Calculated properties

Ca3Si4 (P63/m) by r2SCAN meta-GGA → density ρ 2.47 g/cm^3, signed distance to the hull of all other phases (positive above) -1 meV atom⁻¹, atomization energy per atom 4.09 eV atom⁻¹
NaZnAs (P4/nmm) by r2SCAN meta-GGA → density ρ 4.48 g/cm^3, signed distance to the hull of all other phases (positive above) -94 meV atom⁻¹, atomization energy per atom 2.35 eV atom⁻¹
Sc3CrC4 (Immm) by r2SCAN meta-GGA → density ρ 4.23 g/cm^3, signed distance to the hull of all other phases (positive above) -32 meV atom⁻¹, atomization energy per atom 6.30 eV atom⁻¹, DOS at the Fermi level 0.07 per eV per atom
LaMn$_{4}$Si$_{2}$ (P4$_{2}$/mnm), no spin by r2SCAN meta-GGA → density ρ 6.85 g/cm^3, atomization energy per atom 3.68 eV atom⁻¹, DOS at the Fermi level 0.994 per eV per atom
Ca$_{5}$La$_{3}$S$_{8}$ (R$\bar{3}$m) by r2SCAN meta-GGA → density ρ 3.77 g/cm^3, signed distance to the hull of all other phases (positive above) 55 meV atom⁻¹, atomization energy per atom 5.26 eV atom⁻¹, DOS at the Fermi level 0.34 per eV per atom
Mn2Fe3Al4 (P-3m1) by r2SCAN meta-GGA → density ρ 5.44 g/cm^3, signed distance to the hull of all other phases (positive above) 49 meV atom⁻¹, atomization energy per atom 4.10 eV atom⁻¹, DOS at the Fermi level 0.50 per eV per atom
KCu$_{2}$VS$_{4}$ (Ama2) by r2SCAN meta-GGA → density ρ 3.24 g/cm^3, signed distance to the hull of all other phases (positive above) -4 meV atom⁻¹, atomization energy per atom 4.11 eV atom⁻¹
TbMnO4 (I41/amd) by r²SCAN+U → density ρ 5.83 g/cm^3, signed distance to the hull of all other phases (positive above) 118 meV atom⁻¹
LiFeF$_{3}$ (Cmc2$_{1}$) by r2SCAN meta-GGA → density ρ 3.60 g/cm^3, signed distance to the hull of all other phases (positive above) 47 meV atom⁻¹, atomization energy per atom 4.44 eV atom⁻¹
Fe4AlGe (C2/m) by r2SCAN meta-GGA → density ρ 7.20 g/cm^3, signed distance to the hull of all other phases (positive above) 39 meV atom⁻¹, atomization energy per atom 4.46 eV atom⁻¹, DOS at the Fermi level 0.42 per eV per atom
Ta$_{2}$Cr$_{2}$C$_{3}$ (R$\bar{3}$m) by r2SCAN meta-GGA → density ρ 10.63 g/cm^3, signed distance to the hull of all other phases (positive above) 29 meV atom⁻¹, atomization energy per atom 6.90 eV atom⁻¹, DOS at the Fermi level 0.24 per eV per atom
half-Heusler ZrPdSn by r2SCAN meta-GGA → density ρ 8.17 g/cm^3, signed distance to the hull of all other phases (positive above) -165 meV atom⁻¹, atomization energy per atom 5.19 eV atom⁻¹; vs experiment: density 8.32 g/cm³ (AgAsMg type, powder, X-ray density)
Ca$_{2}$CrO$_{4}$ (Pna2$_{1}$) by r²SCAN+U → density ρ 3.65 g/cm^3, signed distance to the hull of all other phases (positive above) 28 meV atom⁻¹
CaNi$_{3}$Al$_{2}$ (P6/mmm) by r²SCAN+rVV10 → density ρ 5.08 g/cm^3, signed distance to the hull of all other phases (positive above) 25 meV atom⁻¹, atomization energy per atom 4.52 eV atom⁻¹, DOS at the Fermi level 0.29 per eV per atom
BaGe2O5 (Cmce) by r2SCAN meta-GGA → density ρ 6.13 g/cm^3, signed distance to the hull of all other phases (positive above) 29 meV atom⁻¹, atomization energy per atom 5.24 eV atom⁻¹
FeCo$_{2}$ (P4/mmm) by r2SCAN meta-GGA → density ρ 8.54 g/cm^3, signed distance to the hull of all other phases (positive above) 11 meV atom⁻¹, atomization energy per atom 4.84 eV atom⁻¹, DOS at the Fermi level 0.72 per eV per atom